Simulation summary

- Sr2Ag3Sb [P-6m2]: r2SCAN net magnetization 0.0 μ_B/atom
- SrHf4(PO4)6 [R-3]: r2SCAN net magnetization 0.0 μ_B/atom
- CdHfF6 [Fm-3m]: HSE06 net magnetization 0.0 μ_B/atom
- BAsO4 [P-43n]: r2SCAN net magnetization 0.0 μ_B/atom
- NaP5 [P21/m]: r²SCAN+rVV10 net magnetization 0.0 μ_B/atom
- (NF3)(CF4) [R3m]: rev-vdW-DF2 net magnetization 0.0 μ_B/atom
- CuGaCl4 [P-42c]: HSE06+D3 net magnetization 0.0 μ_B/atom
- CaHfRu6B4 [Pmmm]: r2SCAN net magnetization 0.0 μ_B/atom